Computed values

formula	space group	system	method	remark	result
β-Ga2O3	-	Mg atom occupying a Ga lattice site next to a Sn atom occupying a Ga lattice site, in its lowest form at each charge	DD-r²SCAN	not checked against measurements	lowest principal value of the elastic dipole (positive if it expands the crystal) (charge 0) 9.4 eV; middle principal value of the elastic dipole (positive if it expands the crystal) (charge 0) 11.0 eV; highest principal value of the elastic dipole (positive if it expands the crystal) (charge 0) 11.8 eV
amorphous-phase GeS2	-	one triplet O2 molecule	transition-state theory on PBE0-D3(BJ) on r²SCAN+rVV10 geometries	not checked against measurements; a learned potential made the glass; the search can miss sites where the gas takes an electron or reacts; uncertain by an order of magnitude or more; a real film may be far more permeable; in some cells one of the path's saddles is unconfirmed, so the barrier may be too low, or the top is approximate, as no saddle converged	log10 of the permeability in mol/(m s Pa) (dilute gas, 25 °C, median over 5 cells) -20.8; log10 of the permeability in mol/(m s Pa) (dilute gas, 200 °C, median over 5 cells) -18.6; log10 of the permeability in mol/(m s Pa) (dilute gas, 400 °C, median over 5 cells) -17.4
amorphous indium gallium oxide with an atomic In:Ga ratio of 1:5	-	In atom (bonded to 5 O; 2.72 Å from the defect) at an O vacancy holding two H (charge +2; as one H on metal and a hydroxyl; the missing O was bonded to 3 Ga; nearest metals Ga at 1.9 Å, Ga at 2.2 Å, Ga at 2.3 Å, In at 3.5 Å and Ga at 3.7 Å)	LAK on r²SCAN geometries	such values missed their lab check, which had only other elements; a learned potential made the glass	quadrupole coupling C_Q of ¹¹⁵In 243 MHz
amorphous InGaZnO4 slab bearing 6.9 OH per square nanometer of surface	-	those unreacted O-H bonds that were held in place (1 per cell) around the step O-H* + AlMe3 → O-AlMe2* + CH4, 1.2 nm² cell	finite-field PBEsol	not checked against measurements; one small patch, and a learned potential made the glass; the product may have lower forms; each bond is taken as a local mode	summed infrared intensity of their stretches (after the step, field normal to the surface) 16 km/mol
elementary step N2H4* → NH2NH* + H* on I-covered Mo(321) with 6.3 preadsorbed I atoms per nm²	-	1.11 nm² cell	harmonic transition-state theory on r²SCAN+rVV10//rev-vdW-DF2	the same calculation in rev-vdW-DF2 missed its lab check on clean surfaces' barriers; the barrier may be too high, as the path starts above the reactants' lowest state	log10 of the forward rate constant in s⁻¹ (200 °C) 8.7; log10 of the forward rate constant in s⁻¹ (300 °C) 9.4; log10 of the forward rate constant in s⁻¹ (400 °C) 9.9; log10 of the backward rate constant in s⁻¹ (300 °C, per site at unit coverages) 0.7
rutile GeO2	-	Al atom occupying a Ge lattice site next to a Ga atom occupying a Ge lattice site, charge 0, spin 1, about Cs symmetry, nucleus: O with 1 Ge at 1.95 Å, 1 Al at 2.00 Å and 1 Ga at 2.06 Å, with the most spin	HSE06	-	net p spin on the atom (in its PAW sphere) 0.686 electrons
the reaction TiCpCl3* → TiCl3* + (Cp)* on Al-terminated Al3Ti(110) precovered with 7.1 CH3 per nm²	-	1.4 nm² cell	rev-vdW-DF2	this method missed its lab check on clean surfaces' barriers; the layer has a lower arrangement that the search missed; the program warned about an electronic state; the layer rearranges into a lower form than its reference; the search may have missed a lower arrangement of the layer; the layer is metastable; only an estimate, as no saddle converged	energy of the transition state relative to the gas-phase reactant 3.12 eV
tetragonal TaAl3	I4/mmm, #139	D022 structure, under a constant hydrostatic pressure of 8 GPa, in shear on (001) along [010], other stresses relaxed, stress and strain counted from the hydrostatic state	r²SCAN	past the first instability in r2SCAN	volume change (at 24.5% shear strain) 4.2 %; volume change (at 28% shear strain) 5.2 %; volume change (at 31.5% shear strain) 6.1 %
homogeneous gas-phase protolytic reaction between Hf(CH3O)3(OH) and H2O producing Hf(CH3O)2(OH)2 and CH3OH	-	-	ωB97M-V//ωB97X-D3(BJ)	-	Eckart tunneling factor at the highest transition state (100 °C) 1; Eckart tunneling factor at the highest transition state (200 °C) 1; Eckart tunneling factor at the highest transition state (300 °C) 1; Eckart tunneling factor at the highest transition state (400 °C) 1
Ge(111), with one H on each top Ge atom	-	etch step (*Ge)GeBr3 + Br2(g) → *GeBr + GeBr4(g) (Br2 breaking the last Ge-Ge back bond), 1.25 nm² cell	r²SCAN+rVV10	its k-points omit Γ, so the gap may be too wide	highest occupied level of the slab (before the step, relative to vacuum) -5.29 eV; lowest unoccupied level of the slab (before the step, relative to vacuum) -3.80 eV; highest occupied level of the slab (after the step, with any gaseous product gone, relative to vacuum) -4.98 eV; lowest unoccupied level of the slab (after the step, with any gaseous product gone, relative to vacuum) -3.49 eV
amorphous HfO2 sandwiched between TiN(001) electrodes	-	Ti atom (bonded to 1 O at 2.01 Å and 5 N at 2.05 to 2.14 Å; bonded to the added O; in the electrode's outer plane) at interstitial O (1.9 Å into the amorphous HfO2 from the electrode's outer plane) in a stack	PBEsol ΔSCF on r²SCAN geometries	atoms' shifts narrowly missed their lab check; one small model of the interface; the stack has a lower, rebuilt form; includes a wider rearrangement of the stack; atoms move off their sites	core-level Ti 2p binding-energy shift (relative to the same atom without the defect) 0.10 eV; initial-state part of the Ti 2p shift (relative to the same atom without the defect) 0.09 eV; final-state (screening) part of the Ti 2p shift (relative to the same atom without the defect) 0.01 eV
the gas-phase dissociative ionization e⁻ + RuH(iPr-amd)(CO)2 → Ru(iPr-amd)(CO)2 + H⁺ + 2 e⁻	-	iPr-amd: N,N'-diisopropylacetamidinato	ωB97M-V//ωB97X-D3(BJ)	not checked against measurements	thermochemical threshold energy at 0 K 16.26 eV